Computed values

[PBE0-D3(BJ)//ωB97X-D3(BJ)] gaseous Cu(dmap), name: (1-dimethylamino-2-propoxo)copper (remark: not checked against measurements): ionization energy (adiabatic) = 6.82 eV, VEA = 0.26 eV, adiabatic electron affinity = 0.51 eV, vertical detachment energy of the anion = 0.76 eV
[r²SCAN] amorphous In-Zn oxide (In:Zn = 5:1), In atom (bonded to 5 O; 3.62 Å from the defect) at an O vacancy (charge +2; the missing O was bonded to 1 In and 2 Zn; nearest metals In at 2.4 Å, Zn at 2.4 Å, Zn at 2.7 Å, In at 3.6 Å and In at 3.7 Å) (remark: such values missed their lab check, which had only other elements; a learned potential made the glass): ¹¹⁵In quadrupole coupling C_Q (eQV_zz/h) = -62 MHz, EFG asymmetry parameter η = 0.83
[binary-encounter-Bethe (BEB) theory on Hartree-Fock orbitals with an ωB97M-V threshold] gaseous AsH2(NHtBu), name: (tert-butylamino)arsine (remark: not checked against measurements): maximum total EI cross section = 17.4 Å², electron energy at the ionization cross section maximum = 72 eV
[HISS] H_i near the a-SiO₂/a-InGaZnO₄ interface, 1.0 Å deep in the amorphous InGaZnO₄ measured from interface #1, number of bonds: 1 to O for charge +1 e, 2 to Ga for charge -1 e (remark: one site in one model; shallow levels aren't counted): only stable charge state within the gap of amorphous InGaZnO₄ = 1 e
[rev-vdW-DF2//r2SCAN+rVV10] a-Al₂O₃ with a surface OH coverage of 7.2 per nm², reaction Ru(tmm)(CO)3 → Ru(tmm)(CO)2* + CO (Ru(tmm)(CO)3 = tricarbonyl(trimethylenemethane)ruthenium) at a full inhibitor layer of aniline (bound by aniline + OH* → C6H6N* + H2O; 4.5 per nm²), less one molecule per cell,, supercell area of 1.11 nm² (remark: not checked against measurements; from a constrained structure, not a true saddle; one patch of a glass that a learned potential made; the slab has a lower form): ETS − E(separated reactants) = 3.24 eV, activation energy from the adsorbed state = 3.68 eV, ΔE‡ shift of the TS level by the inhibitor (inhibited − uninhibited, best site on each) = 2.37 eV
[harmonic transition-state theory on rev-vdW-DF2] surface decomposition of SiH₃OCH(CH₃)₂* to SiH₂OCH(CH₃)₂* + H* on the Si termination of TiSi₂(111) in the C54 phase (remark: this method missed its lab check on barriers): log10(kf/s⁻¹) at 200 °C = 11.4, log10(kf/s⁻¹) at 300 °C = 11.6, log10(kf/s⁻¹) at 400 °C = 11.7, log10 kb (s⁻¹ per site, unit coverages) at 300 °C = 7.3, log10 of the reactive sticking coefficient at 300 °C = -0.4
[r2SCAN+rVV10] FSG dielectric (SiOF) with [F] = 7 at.% (Si₃₆F₈O₆₈), one He atom, at the minimum-energy site of one simulation cell, centre 3.12 Å from the closest atom of the guest-free glass, closest contact He···O = 3.14 Å (remark: not checked against measurements; the glass is a bond-switching model): binding energy of the dissolved species in the host (free gas as zero, negative if bound) = -0.04 eV, E_sol(with ZPE) − E_sol(without ZPE) = 0.01 eV
[transition-state theory on PBE0-D3(BJ)] the gas-phase reaction MoOF3 + H2 → Mo(O)HF2 + HF (remark: not checked against measurements): log10 of the effective first-order rate constant in s⁻¹ for 100 Pa of coreactant at 200 °C = -5.8, log10 of the effective first-order rate constant in s⁻¹ for 100 Pa of coreactant at 300 °C = -4.1, log10 of the effective first-order rate constant in s⁻¹ for 100 Pa of coreactant at 400 °C = -3.0
[HSE] monoclinic (P21/c) Hf0.5Zr0.5O2 with Pb on 9.38% of the cation sites and compensating vacancies on 4.69% of the O sites, stress-free, one quasi-random Zr15Hf14Pb3O61 cell (remark: not checked against measurements): calculated band-gap energy (counting any defect levels) = 3.87 eV
[r2SCAN+rVV10] As₂Se₃ (C2/m, monoclinic), substitutional C on the Se site, at the 4i position with 3 As nearest neighbours at 2.64 Å on average: carbon Bader net charge at a total defect charge of 0 = -0.97 e, carbon Bader net charge at a total defect charge of -2 = -1.18 e, carbon Bader net charge at a total defect charge of -4 = -1.20 e
[LAK + Boltzmann transport with a constant mean free path] WCoB (tungsten cobalt boride) (Pnma, orthorhombic), geometry optimized at the r²SCAN level, axis convention b < a < c (remark: not checked against measurements): transverse orbital magnetoresistance Δρ/ρ at Bλ = 100 T nm (averaged over three axes) = 1.8 %, transverse orbital magnetoresistance Δρ/ρ at Bλ = 1000 T nm (averaged over three axes) = 50 %, longitudinal orbital MR ratio [ρ(B) − ρ(0)]/ρ(0) at Bℓ = 100 T nm, three-axis mean = 0.50 %, longitudinal orbital MR ratio [ρ(B) − ρ(0)]/ρ(0) at Bℓ = 1000 T nm, three-axis mean = 10 %
[r²SCAN] indium gallium oxide (amorphous, 1 In per 2 Ga), O atom (bonded to 2 In and 2 Ga; 3.28 Å from the defect) at interstitial H (charge -1; as a hydroxyl; nearest metals Ga at 2.4 Å, In at 2.5 Å, In at 2.8 Å, Ga at 2.9 Å and Ga at 3.0 Å) (remark: such values missed their lab check; a learned potential made the glass; it may ionize in a larger cell; metals trap two of the electrons, and in HSE06 such forms are almost never as stable as charge +1): ¹⁷O quadrupolar coupling constant C_Q = 1.65 MHz, EFG asymmetry parameter η = 0.30